With HSE06 hybrid DFT, we obtain for a threefold-coordinated Si atom with one dangling bond and three N neighbours, near the interface between Si₃N₄ and GaN(1-100) (5.0 Å into the amorphous Si3N4 from interface 2) (remark: one site in one model; one charge is only metastable; this method missed its lab check) a transition level above valence band of amorphous Si3N4 (+1/-1) of 2.58 eV, a transition level below conduction band of amorphous Si3N4 (+1/-1) of 1.86 eV, a transition level above valence band of GaN (0/-1) of 3.41 eV, a transition level below conduction band of GaN (0/-1) of -0.20 eV, a transition level above valence band of amorphous Si3N4 (0/-1) of 2.49 eV and a transition level below conduction band of amorphous Si3N4 (0/-1) of 1.96 eV. With r2SCAN meta-GGA, we obtain for interstitial H near the interface of amorphous Al2O3 on amorphous Si3N4 (3.8 Å into the amorphous Si3N4 from interface 2, bonded to 1 N at charge +1, bonded to 1 Si at charge -1) (remark: one site in one model; a metastable level in HSE06; its rebonding leaves an atom further out short of a bond; the H stays a proton, with its electrons on the stack's own atoms; the same calculation in HSE06 missed its lab check) a transition level above valence band of amorphous Si3N4 (+1/0) of 2.49 eV. Calculations on an N vacancy near the interface of SiO₂ on Si₃N₄ (0.7 Å into the amorphous Si3N4 from interface 1) with TASK (remark: one site in one model; the defect moves or rebonds away from this site; the same calculation in HSE06 missed its lab check) yield a transition level above valence band of amorphous Si3N4 (+1/-1) of 2.58 eV.